Within TASK, N on C's site near the interface of nitrided SiO2 on the polar faces of 4H-SiC (Si-face 4H-SiC(0001)/nitrided SiO₂ interface 1, 1.4 Å on the 4H-SiC side) (remark: one site in one model; the same calculation in HSE06 missed its lab check) is found to have a +1/-1 CTL referenced to the 4H-SiC VBM of 2.80 eV.